Simulation summary

We ran r2SCAN on F in an interstitial position in ZnGaInO4 (space group #10) (Ga and Zn ordered in rows, charge -1, atom: Zn with 5 O at 1.99 to 2.30 Å and 1 F at 2.02 Å, 2.0 Å from the defect) and found that its ground-state Bader charge of Zn is 1.38 e and its defect-induced change in the Bader charge on zinc is 0.05 e.
We ran HSE06 on a Ge–vacancy defect pair (Ge_Ga–V_Ga) in GaN (charge -1, spin 1/2, about Cs symmetry, nucleus: Ga with 4 N at 1.92 to 1.97 Å, 1.92 Å from the atom with the most spin) (remark: the isotropic part lacks core polarization) and found that its Fermi contact term for ⁶⁹Ga is -98.1 MHz and its ⁶⁹Ga anisotropic hyperfine parameter b (A∥ = a + 2b) is 1.06 MHz.